First-principles data

formula  space group  system  theory  remark  average outward displacement of the defect's nearest neighbors [Å]  largest atomic shift in the host crystal [Å]
GeBi$_2$Sb$_2$S$_7$  P3m1  neutral Ge$_\text{S}$ (site 7 of 7), simulation box of 36 atoms  rVV10  -  -0.077  0.233
GeSi5N8  Pm  neutral Si vacancy (site 2 of 5), 28-atom cell  GGA-PBE  -  0.101  0.152
InGaSSe  P3m1  neutral Se-on-S antisite (next to 3 In), 32-atom cell  PBE+D3(BJ)  -  0.025  0.030
Hf$_3$ZrO$_8$  I-42m  neutral Va$_\text{Hf}$ (site 2 of 2), simulation box of 48 atoms  r²SCAN  -  0.038  0.215
HfZrTi$_2$Si$_8$  Cm  neutral Ti$_\text{Si}$ (site 2 of 6), simulation box of 24 atoms  r²SCAN  -  0.014  0.211
MnPtFe$_6$  P4/mmm  neutral Fe$_\text{Mn}$, simulation box of 32 atoms  GGA-PBEsol  doubtful  -0.005  0.016
Ge$_4$SSe$_2$Te  Pm  neutral S$_\text{Se}$ (site 1 of 2), simulation box of 32 atoms  rev-vdW-DF2  -  -0.089  0.108
W$_5$S$_6$Se$_4$  Cm  neutral Se$_\text{S}$ (site 4 of 6), simulation box of 30 atoms  PBE+D3(BJ)  -  0.016  0.027